Computed values

Formula; Space group; Functional; Formation energy [eV per atom]; lab value
cubic zirconium monosilicide (ZrSi); F-43m, No. 216; optPBE-vdW; 0.4; ZrSi (phase not stated): formation enthalpy = -35.4 kcal/mol (298 K)